Simulation summary

## polar orthorhombic (Pca21) ZrO2 with Ba on 3.12% of the cation sites and Mo on 3.12% of the cation sites, stress-free, one quasi-random Zr30BaMoO64 cell, uniform polarization reversal with the polar and spacer layers swapping roles
r2SCAN results
remark: the same calculation in r2SCAN+rVV10 missed its lab check; real films switch at far lower fields
intrinsic coercive field from the path's steepest slope (forward): 6.1 MV/cm
intrinsic coercive field from the path's steepest slope (backward): 6.1 MV/cm

## polar Pca2₁ orthorhombic ZrO₂, biaxial strain +1% in the (011) film plane, domain-wall-free switching through Pbcm with oxygen anions penetrating the cation planes
LDA results
remark: the same calculation in r2SCAN+rVV10 missed its lab check; real films switch at far lower fields
intrinsic coercive field from the path's steepest slope (forward): 14.6 MV/cm
intrinsic coercive field from the path's steepest slope (backward): 14.6 MV/cm

## Ti-substituted Pca2₁ HfO₂, 6.25% of cation sites, (001)-oriented film at +1% epitaxial strain, biaxial, one Hf₃₀Ti₂O₆₄ special quasirandom structure, uniform switching through the Pbcm phase, oxygen ions passing through the cation planes
LDA results
remark: the same calculation in r2SCAN+rVV10 missed its lab check; real films switch at far lower fields
intrinsic coercive field from the path's steepest slope (forward): 17.3 MV/cm
intrinsic coercive field from the path's steepest slope (backward): 17.0 MV/cm

## polar orthorhombic (Pca21) HfO2 with Y on 6.25% of the cation sites and compensating vacancies on 1.56% of the O sites, (111) film at +2% biaxial strain, one quasi-random Hf30Y2O63 cell, uniform polarization reversal with the polar and spacer layers swapping roles
r2SCAN+rVV10 results
remark: this method missed its lab check; another path to the same state is lower; real films switch at far lower fields
intrinsic coercive field from the path's steepest slope (forward): 15.4 MV/cm
intrinsic coercive field from the path's steepest slope (backward): 13.4 MV/cm

## Pca2₁ ZrO₂ with 3.12% Be on cation sites, compensated by vacancies on 1.56% of O sites, film orientation (111), biaxial strain 0%, one Zr₃₁BeO₆₃ SQS, switching path: uniform, via tetragonal
r2SCAN+rVV10 results
remark: this method missed its lab check; real films switch at far lower fields
intrinsic coercive field from the path's steepest slope (forward): 7.1 MV/cm
intrinsic coercive field from the path's steepest slope (backward): 15.6 MV/cm

## Pca2₁ HfO₂ with 6.25% Gd on cation sites, compensated by vacancies on 1.56% of O sites, (111)-oriented film at +3% epitaxial strain, biaxial, one Hf₃₀Gd₂O₆₃ special quasirandom structure, uniform switching through the Pbcm phase, oxygen ions passing through the cation planes
r2SCAN+rVV10 results
remark: this method missed its lab check; real films switch at far lower fields
intrinsic coercive field from the path's steepest slope (forward): 20.5 MV/cm
intrinsic coercive field from the path's steepest slope (backward): 18.8 MV/cm

## Pca2₁ Hf₀.₅Zr₀.₅O₂ with Y on 12.5% and Mo on 6.25% of the cation sites, no applied stress, Hf₁₃Zr₁₃Y₄Mo₂O₆₄ quasirandom supercell (one configuration), homogeneous reversal via polar-spacer layer interchange
LDA results
remark: the same calculation in r2SCAN+rVV10 missed its lab check; real films switch at far lower fields
intrinsic coercive field from the path's steepest slope (forward): 9.1 MV/cm
intrinsic coercive field from the path's steepest slope (backward): 7.3 MV/cm

## Pca2₁ HfO₂ with 6.25% Sc on cation sites, compensated by vacancies on 1.56% of O sites, (111)-oriented film at +1% epitaxial strain, biaxial, one Hf₃₀Sc₂O₆₃ special quasirandom structure, uniform switching through the Pbcm phase, oxygen ions passing through the cation planes
r2SCAN results
remark: the same calculation in r2SCAN+rVV10 missed its lab check; real films switch at far lower fields
intrinsic coercive field from the path's steepest slope (forward): 19.6 MV/cm
intrinsic coercive field from the path's steepest slope (backward): 19.3 MV/cm